Formula, Symmetry, Theory, Result
Fe4 Ir1 Mo1, "F-43m, no. 216", r2SCAN + spin-orbit coupling, spin magnetisation 1.39 T
strontium dodecahydro-closo-dodecaborate, "P31c, no. 159", DFT (r2SCAN), m* of holes parallel to the (001) plane 6.7 mₑ; c-axis hole effective mass 6.1 mₑ
Cl8 Na2 Pb1 Tc1, "P2/m, no. 10", r2SCAN+rVV10, electron effective mass for density of states calculations 9.6 mₑ; CB effective density of states at 300 K 7.4e+20 cm^-3; CB1–CB2 separation within the CBM spin channel 0.09 eV; hole effective mass mh* 0.96 mₑ; valence-band density-of-states effective mass 4.4 mₑ; NV (300 K) 2.3e+20 cm^-3
Al2 Nb1 Ru3, "P4/mmm, no. 123", DFT (r2SCAN), plasma energy 4.69 eV; Fermi velocity vF (rms) 6.02 ×10⁵ m/s; bulk resistivity × electron mean free path 14.4 ×10⁻¹⁶ Ω m²; lowest plasma frequency ωp 4.57 eV; highest plasma frequency ωp in any direction 4.75 eV; resistivity–mean free path product along the best axis 13.3 ×10⁻¹⁶ Ω m²
Ir1 Nb1 Zr2, "P4/mmm, no. 123", DFT (r2SCAN), Im ε_inter at ħω = 3 eV 16; Im ε_inter at ħω = 5 eV 12
Co1 Cu1 Ru1 Ta1, "Pmmm, no. 47", DFT (r2SCAN), minimum cobalt–copper bond distance d_min 2.62 Å; minimum tantalum–ruthenium bond distance d_min 2.62 Å
B8 Cr3 V3, "Pmm2, no. 25", DFT (r2SCAN), stiffness matrix element C44 241 GPa; stiffness matrix element C55 254 GPa; stiffness matrix element C66 274 GPa
TiV2W, Fm-3m, DFT (r2SCAN), volume per atom 15.0 Å³/atom
Ac3 O8 Rb3 Zr1, "R-3m, no. 166", DFT (r2SCAN), CBM effective mass 0.58 mₑ
rocksalt neodymium bismuthide, -, r2SCAN+rVV10, unscreened Drude plasma energy 2.29 eV; lowest-energy plasmon 12.51 eV; absorptance averaged over the solar spectrum in the opaque limit 58 %; T_vis of a 10 nm film 33 %; absorptive part ε2 of the interband dielectric function averaged from 800 to 2500 nm 13
Ba2 Cl1 F1 O1, "P3m1, no. 156", r2SCAN+rVV10 shifted to the HSE06 gap, n(E ⊥ c) at 589 nm 1.75; refractive index at 589 nm for light polarized along c 1.78
Bi1 Cl6 Co1 Tl1, "P312, no. 149", hybrid DFT (HSE06), calculated minimum direct energy gap 3.88 eV; calculated Eg (with SOC) 3.46 eV